Computed values

According to r²SCAN, a pair made of an O interstitial and the C self-interstitial in 4H-carborundum (P6<sub>3</sub>mc) (4H polytype, charge -2, on the C site with 4 Si at 1.88 to 1.90 Å, atom: Si with 1 O at 1.86 Å and 5 C at 1.86 to 2.36 Å, 1.9 Å from the defect) has a net Bader charge on Si in the ground state of 2.79 e and a shift in the QTAIM atomic charge of Si from its value in the defect-free crystal of 0.06 e.

At the r2SCAN on r2SCAN+rVV10 geometries level, a Si atom (in H5N2Si; bonded to 2 H and N, and to N of the surface) of the adsorbed product of the step N-SiH2Cl* + N2H4 → N-SiH2(NHNH2)* + HCl (earlier: SiH2Cl2 binds at N-H and loses Cl as HCl) on β-Si<sub>3</sub>N<sub>4</sub>(0001) termination carrying 6.0 NH<sub>2</sub> + 6.0 NH per nm² (coverage = 0.67/nm2) (remark: the product may have lower forms) shows a Si Bader charge (ground state) of 2.87 e, a QTAIM charge of Si in the presence of the core hole, including the hole's charge of 2.45 e and an adsorbate Bader electron gain in the core-hole state (overstates charge transfer) of 0.35.

At the r2SCAN on r2SCAN+rVV10 geometries level, a surface Si atom (bonded to 3 Si, and to S of the adsorbate; 0.2 Å above the adsorbate-free surface's top heavy atom) beside reacted EtSH (split into C2H5S (on Si) and H (on Si)) on bare Si(111), with adatoms and rest atoms (2×2) (coverage 0.65 per nm²) (remark: the real surface's full reconstruction is left out; other products may be lower) shows a Si Bader charge (ground state) of 0.73 e and a QTAIM charge of Si in the presence of the core hole, including the hole's charge of -0.38 e.